amorphous InGaZnO4, Zn atom (bonded to 4 O; 2.84 Å from the defect) at interstitial H (charge -1; as H on metal; nearest metals Zn at 1.7 Å, Zn at 1.7 Å, Zn at 2.6 Å, Zn at 2.8 Å and Zn at 3.3 Å) by HSE06 on r2SCAN geometries (remark: such values missed their lab check; a learned potential made the glass; usually not the lowest form at this charge; includes a lasting rearrangement of the glass) => ⁶⁷Zn C_Q 24.4 MHz